Computed values

| Formula | Symmetry | Theory | Remark | Mixing energy relative to Ga2AlSb3 and Ga2AlAs3 in the F222 structure [meV per atom] |
|---|---|---|---|---|
| Ga4Al2SbAs5 | C2, No. 5 | PBEsol | doubtful: the cell and its end members may not have kept one structure | 13.34 |